Calculated properties

Calculations on LuNbSe4 (space group C2/c) with PET-OMat-S (machine-learned potential) yield a formation enthalpy of -1.02 eV per atom.

Calculations on Y2Sc2AlN5 (space group R-3m) with r2SCAN+rVV10 yield a CBM effective mass of 0.28 m_0.

With r2SCAN+rVV10, we obtain for TaNbC2 (space group I41/amd) (remark: doubtful: it includes the strain energy of another functional's geometry) a formation enthalpy of -0.72 eV per atom.

With PBEsol, we obtain for gamma-SrRh2As2 an average volume per atom of 19.3 Å³/atom.